{"formula": "aluminum nitride", "case": "substitutional vanadium on the Al site, charge state +2, free-carrier scattering neglected, defect concentration 1 × 10²⁰ cm⁻³", "xc": "HSE06 (partly with r²SCAN force constants) + T-matrix and Boltzmann transport", "remark": "the same calculation in r2SCAN missed its lab check on dopants that give free carriers; the defect's scattering is probably a little low", "mean phonon-defect scattering rate from the force-constant change alone (2 THz) [ns⁻¹]": 0.15, "mean phonon-defect scattering rate from the force-constant change alone (3 THz) [ns⁻¹]": 0.72, "mean phonon-defect scattering rate from the force-constant change alone (4 THz) [ns⁻¹]": 2.2, "mean phonon-defect scattering rate from the force-constant change alone (6 THz) [ns⁻¹]": 11, "mean phonon-defect scattering rate from the force-constant change alone (8 THz) [ns⁻¹]": 44, "mean phonon-defect scattering rate from the force-constant change alone (12 THz) [ns⁻¹]": 90}
{"formula": "the reaction AlH(dmap)* → Al(dmap)* + H* on Cu(111)", "case": "dmap: 1-dimethylamino-2-propoxide", "xc": "optB88-vdW//rev-vdW-DF2", "remark": "this method puts whole depositions too far uphill", "reaction energy (each species adsorbed separately) [eV]": -0.11}
{"formula": "Mo(C₂H₄)(CO) + CO⁺ product channel in the gas-phase dissociation of Mo(C₂H₄)(CO)₂⁺", "xc": "ωB97M-V//ωB97X-D3(BJ)", "remark": "not checked against measurements; a ground state's spin is unsure", "dissociation energy at 0 K [eV]": 9.16}
{"formula": "gallium(III) phosphide", "case": "substitutional Ge on the P site (GeP), charge state -1, free-carrier scattering neglected, defect concentration 1 × 10²⁰ cm⁻³", "xc": "HSE06 (partly with r²SCAN force constants) + T-matrix and Boltzmann transport", "remark": "the same calculation in r2SCAN missed its lab check on dopants that give free carriers", "lattice thermal conductivity at 300 K (with only the defect's mass change) [W/(m K)]": 79.4}
{"formula": "bare (1̄11) surface of monoclinic HfO₂", "case": "C atom (bonded to 2 H, C and S) of intact adsorbed EtSH, adsorption density 0.76 nm⁻²", "xc": "r²SCAN+rVV10", "remark": "at best metastable, as a reacted form is lower", "shortest bond length C-H [Å]": 1.09, "longest bond length C-H [Å]": 1.10, "bond length C-C [Å]": 1.52, "bond length C-S [Å]": 1.83, "height above the adsorbate-free surface's top heavy atom [Å]": 2.0}
{"formula": "Cr-doped polar orthorhombic HfO₂ (Pca2₁) with Cr on 18.8% of cation sites and charge-compensating vacancies on 4.69% of O sites", "case": "stress-free, Hf₂₆Cr₆O₆₁ SQS supercell, one configuration", "xc": "r2SCAN meta-GGA", "remark": "not checked against measurements; uncertain, as one strain is very soft", "Hill bulk modulus [GPa]": 171, "Hill shear modulus [GPa]": 80}
{"formula": "the coincidence interface of Al3Sc(111) with Ru(0001)", "case": "matched at 3:13 surface cells, rotated by 16.1°, Ru strained by 2.7% and 2.7%", "xc": "GGA-PBEsol", "remark": "not checked against measurements; an idealized interface", "work of cleaving inside the Al3Sc, leaving its interfacial layer attached [J/m²]": 2.67}
{"formula": "O vacancy near the amorphous SiO₂/amorphous InGaZnO₄ interface", "case": "6.3 Å from interface 2 in a-InGaZnO₄, coordinated by 2 In and 2 Zn", "xc": "TASK", "remark": "one site in one model; the glass itself may hold the carrier; not converged with the cell's size; an unsure charge correction; a lower structure may be missing; the same calculation in HSE06 missed its lab check", "transition level above valence band of amorphous InGaZnO4 (+2/0) [eV]": 2.35}